Computed values

optB88-vdW on rev-vdW-DF2 geometries predicts that an ordered monolayer of the phosphonic acid C4H11O3P (R-PO(OH)2 → RPO3H* + ½ H2, R = butyl) on bare Ru(10-10) substrate (surface density 3.49 molecules per nm², 2 in each cell) (remark: not checked against measurements) has a ΔE_rxn per molecule (vs uncoated surface + gas, negative if favourable) of -2.81 eV.

DD-PBE0 on HSE06 geometries gives Os on Si's site in β-Si3N4 (P63/m) (charge +1, spin 1/2, about Cs symmetry, nucleus: Si with 4 N at 1.71 to 1.75 Å, 3.06 Å from the atom with the most spin, mean of 2 alike) an atomic spin population (Voronoi partitioning) of 0.004 electrons.

r2SCAN+rVV10 predicts that MeOH adsorbed on GaN(10-10), with one OH on each top Ga and one H on each top N (molecular adsorbate, areal density 1.01 nm⁻²) has a Bader net charge on the adsorbed molecule or its fragments of -0.02 e and an adsorbate-induced shift of the vacuum level of -0.23 eV.

DFT-r2SCAN gives Ga-site Sn with added F close to the a-Al2O3/a-InGaZnO4 interface (distance from interface 1 into the amorphous InGaZnO4: 0.6 Å) (remark: one site in one model; the passivant doesn't stay bonded at the defect; its depth differs with its charge; not checked against measurements) a fluorine binding energy (positive when bound, relative to the free atom) for EF at the top of the valence band of amorphous InGaZnO4 of 2.80 eV, a fluorine binding energy (positive when bound, relative to the free atom) for a midgap Fermi level in amorphous InGaZnO4 of 3.55 eV and an energy gain on capture of a free F atom (positive if bound), Fermi level at the a-InGaZnO4 conduction band minimum of 4.31 eV.

HISS predicts that an O vacancy with added H near the interface of amorphous Al2O3 on bixbyite In2O3(001) (0.0 Å into the amorphous Al2O3 from interface 2) (remark: one site in one model; the passivant doesn't stay bonded at the defect; includes a wider rearrangement of the stack; its depth differs with its charge; the same calculation in HSE06 missed its lab check) has a charge-transition level (+3/+1) above the valence band edge of bixbyite In2O3 of 2.98 eV.

r2SCAN+rVV10 gives perovskite SrZrO3 containing 1 Sr vacancy and 2 interstitial H per 8 formula units (Pm-symmetry configuration, lowest in energy of those found, stress σ = 0, pseudocubic directions with c ≥ b ≥ a) (remark: this method missed its lab check; the cell is polar, so this may be a frozen ferroelectric's response) a frequency of the soft mode polarized along a of 87 cm^-1, a soft-mode wavenumber along b of 188 cm^-1, a soft phonon frequency for polarization along c of 225 cm^-1, a fraction of the a-axis ionic permittivity due to the soft mode of 0.16, a proportion of the ionic dielectric response along b arising from the soft phonon of 0.15 and a relative contribution of the soft mode to the lattice dielectric constant along c of 0.10.

r2SCAN-D4//ωB97X-D3(BJ) gives the gas-phase dissociative ionization e⁻ + Hf(NMe2)3(SMe) → Hf(NMe2)3 + SMe⁺ (rearranged) + 2 e⁻ (remark: not checked against measurements) a thermodynamic threshold (T = 0 K) of 11.96 eV.

r2SCAN+rVV10//rev-vdW-DF2 gives the N(CH3)2 ligand dissociation Al(N(CH3)2)3* → Al(N(CH3)2)2* + N(CH3)2* on the Al/Ni-terminated (110) surface of NiAl at a PF3 precoverage of 3.7 nm⁻² (simulation cell of 1.64 nm² in the surface plane) (remark: the same calculation in rev-vdW-DF2 missed its lab check on clean surfaces' barriers) a transition-state energy relative to the gas-phase reactant of -0.78 eV and a transition-state destabilization relative to the clean surface, both energies referenced to the gas (positive = less stable) of 1.23 eV.

DFT-r2SCAN predicts that F on O's site in alpha-quartz GeO2 (P3121) (net spin 0 μB at charge +1 and 1 μB at charge 0) (remark: one charge is never the lowest (negative U); one vibration describes it poorly; such barriers missed their lab check, and real ones can be far lower) has a classical barrier for hole capture at charge state 0 (configuration-coordinate diagram) of 0.44 eV.

DFT-r2SCAN gives an O vacancy with added H near the interface of orthorhombic Hf0.5Zr0.5O2(100) on amorphous SiO2 (1.8 Å into the orthorhombic Hf0.5Zr0.5O2 from interface 1) (remark: one site in one model; the defect moves or rebonds away from this site; the passivant doesn't stay bonded at the defect; a nearby site is lower; a lower state of another sort isn't counted; includes a wider rearrangement of the stack; its depth differs with its charge; not checked against measurements) a binding energy (positive if bound) relative to a free H atom (Fermi level at the VBM of orthorhombic Hf0.5Zr0.5O2) of 3.96 eV and a binding energy (positive if bound) relative to a free H atom (Fermi level at mid-gap of orthorhombic Hf0.5Zr0.5O2) of 1.73 eV.

DFT-r2SCAN gives V on Pt's site at the top of the slip by 1/6[11-2] on (111) in Pt (Fm-3m) a μ(V) far from the fault of 0.83 Bohr magnetons.

HSE06 ΔSCF on r2SCAN+rVV10 geometries gives an N atom (bonded to 2 C and Hf; one of 2 alike) of intact adsorbed Hf(NMe2)4 on fluorinated monoclinic HfO2(001), with 7.6 bridging F per nm² (coverage 0.95 per nm²) (remark: not checked against measurements; one of several forms of this termination; the surface is metastable, as it has a lower form) a N 1s core-level shift with respect to N bound to 2 C and Hf in gas-phase Hf(NMe2)4 of 0.33 eV.

r2SCAN molecular dynamics predicts that one impact of a neutral 50 eV Ar atom on Si0.5Ge0.5(100)-(2×1), with one Cl on each dimer atom (incident at 75° from the normal, on a line that passes 1.96 Å from Cl 2.0 Å above the top and 1.78 Å from Cl 1.9 Å above the top, slab at 0 K) (remark: one trajectory, not a mean) has a maximum depth d_max of Ar below the topmost host atom (negative above it) of -3.65 Å, a distance of closest approach between the projectile and any Cl atom of 2.08 Å, a largest kinetic energy acquired by a recoiling Si atom of the target of 0.37 eV, a largest kinetic energy acquired by a recoiling Ge atom of the target of 0.85 eV and a largest kinetic energy acquired by a recoiling Cl atom of the target of 0.83 eV.

ωB97M-V//ωB97X-D3(BJ) gives the gas-phase ion-pair formation e⁻ + Te(NH2)(NHtBu) → Te(NH2)⁻ + NHtBu⁺ (rearranged) + e⁻ (remark: not checked against measurements) a thermodynamic threshold (T = 0 K) of 5.49 eV.

B3LYP-D4/C-PCM gives the breaking of the germanium–silicon bond of GeH(SiH3)2-SiH3, a cluster mimicking SiGe, by the F⁻ anion with the NH4⁺ cation in water (extra explicit H2O: 3, etchant: 1 mol/L, preassociated, pathway: direct, no adduct) (remark: this method missed its lab check; ωB97M-V's barriers for Ge and SiGe are far above those from measured etch rates) a Gibbs free energy increase at 25 °C between the two points that define the ωB97M-V barrier of 192.2 kJ mol⁻¹.

DFT-r2SCAN gives an O atom (bonded to 3 In and 1 Zn; 3.60 Å from the defect) at an O vacancy (charge +2; the missing O was bonded to 4 In; nearest metals In at 2.2 Å, In at 2.3 Å, In at 2.4 Å, In at 2.8 Å and Zn at 3.2 Å) in In-Zn-O in the amorphous phase (In:Zn at. ratio 1:1) (remark: not checked against measurements; a learned potential made the glass; without the cell's charged background, about 0.2 eV higher per unit of positive charge; with the core hole its sign may differ) an initial-state contribution to the O 1s binding energy shift from the average over O atoms in the defect-free film of -0.29 eV and a defect-induced initial-state shift in the O 1s binding energy of the same atom of -0.20 eV.

PBEsol on HSE06 geometries gives Sb on Hf's site in HfSiO4 (I41/amd) (charge -2, spin 1/2, about D2d symmetry, nucleus: Hf with 8 O at 2.03 to 2.39 Å, 3.64 Å from the atom with the most spin, mean of 4 alike) (remark: this charge is never the stable one) an atomic spin population (Voronoi partitioning) of 0.020 electrons.

PBE0-D3(BJ)/SMD//B3LYP-D4 gives cleavage of Al-N in Al(OH)2(H2O)-NHAl(OH)2(H2O) by HOOC-COOH in water, Al(OH)2(H2O)-NHAl(OH)2(H2O) being a cluster model of AlN (microsolvated by 3 extra waters, 1 mol/L etchant, metal binds the entering ligand first) (remark: this method missed its lab check; includes the metal's uptake of water; the metal may hold too few waters; forms with a further bridge, which can be much lower, were left out) a ΔGRC relative to isolated reactants (T = 25 °C) of -41.7 kJ mol⁻¹, a Gibbs energy of activation Δ‡G for TS1 measured from the isolated reactants (formation of the Al-O bond, 25 °C) of -2.6 kJ mol⁻¹, a G(first intermediate) − G(separated reactants) at 25 °C (intermediate with the bond intact and a new non-water group on the metal) of -54.6 kJ mol⁻¹, a G(INT2) − G(separated reactants) at 25 °C (bond intact, new non-aqua ligand on the metal) of -97.6 kJ mol⁻¹, a Gibbs free energy of TS3 (Al-N bond cleavage) relative to the separated reactants at 25 °C of -21.0 kJ mol⁻¹ and a G_rel of the product complex (25 °C, reference: infinitely separated reactants) of -129.1 kJ mol⁻¹.

DFT-r2SCAN predicts that S_{i} diffusion in orthorhombic titanium monosilicide (Pnma, #62) (at the highest-energy transition state for diffusion along [010], S coordinated by 2 Si and 3 Ti) has a minimum S-Si distance of 2.08 Å, a minimum S-Ti distance of 2.13 Å, a distance from S to the nearest ideal Ti lattice site of 1.49 Å and a site-to-site distance d for the S jump of 2.54 Å.

HSE06 on r2SCAN geometries gives a Zn atom (bonded to 4 O at 1.90 to 2.21 Å) in amorphous In-Zn oxide (In:Zn = 1:3) (defect-free, quenched sample 5) (remark: such values missed their lab check; a learned potential made the glass) a ⁶⁷Zn NQCC (C_Q) of -30.2 MHz.

binary-encounter-Bethe (BEB) theory on G0W0 levels//ωB97X-D3(BJ) gives gaseous Ga(acac)2 (name: bis(acetylacetonato)gallium) (remark: not checked against measurements) an electron-impact ionisation rate coefficient for Maxwellian electrons at kT = 2 eV of 2.1e-15 m³/s, an electron-impact ionisation rate coefficient for Maxwellian electrons at kT = 3 eV of 1e-14 m³/s, an electron-impact ionisation rate coefficient for Maxwellian electrons at kT = 5 eV of 5.1e-14 m³/s and an electron-impact ionisation rate coefficient for Maxwellian electrons at kT = 10 eV of 2.4e-13 m³/s.

DD-r2SCAN gives a N self-interstitial (N_{i}) in w-aluminum nitride (total magnetization (μB): 0 for q = +3, 1 for q = +2) a mass-weighted lattice relaxation ΔQ between the +3 and +2 charge states of 3.15 amu^½ Å and a maximum ionic displacement between the +3 and +2 charge states of 0.49 Å.

HSE06 on r2SCAN geometries predicts that an O atom (bonded to 4 Zn; 3.86 Å from the defect) at an O vacancy holding two H (charge +2; as one H on metal and a hydroxyl; the missing O was bonded to 4 Zn; nearest metals Zn at 1.7 Å, Zn at 2.0 Å, Zn at 2.2 Å, Zn at 2.6 Å and In at 3.1 Å) in amorphous In-Zn oxide (In:Zn = 1:5) (remark: such values missed their lab check; a learned potential made the glass; includes a lasting rearrangement of the glass; the sign means little, as η is near 1) has a ¹⁷O quadrupole coupling C_Q (eQV_zz/h) of -2.17 MHz.

HSE06-D3(BJ)//r2SCAN+rVV10 predicts that the etch step *Zr + *OH + HI(g) → *Zr-I + H2O(g) (HI turning OH into H2O) on hydroxylated monoclinic ZrO2(001) slab with 7.5 bridging OH per square nanometre (periodic slab with a lateral area of 1.07 nm²) has a computed energy gap Eg of the thin slab with its surface states prior to the reaction of 5.52 eV, an E_HOMO − E_vac of the slab before reaction of -7.86 eV, an energy of the lowest unoccupied state of the initial slab, referenced to vacuum of -2.35 eV, a computed HOMO–LUMO gap of the thin slab at the transition state, including surface states of 4.81 eV, a computed thin-slab E_gap incl. surface states after reaction and desorption of any volatile product of 3.59 eV and a highest occupied energy level of the slab relative to vacuum after the reaction step and removal of any gaseous product of -6.65 eV.